{"compound": "MgTiPd2Cu2Al2", "space_group": "P-4m2", "method": "r2SCAN", "elastic constant (C11) [GPa]": 235, "elastic constant (C12) [GPa]": 58.1, "elastic constant (C13) [GPa]": 111, "elastic constant (C33) [GPa]": 172, "elastic constant (C44) [GPa]": 79.5, "elastic constant (C66) [GPa]": 23.7}
{"compound": "La6Ge2SbTe3", "space_group": "C2/m", "method": "r2SCAN+rVV10", "elastic constant (C44) [GPa]": 60.9, "elastic constant (C55) [GPa]": 28.8, "elastic constant (C66) [GPa]": 23.7, "elastic constant (C15) [GPa]": 17.4, "elastic constant (C25) [GPa]": -8.7, "elastic constant (C35) [GPa]": -6.5}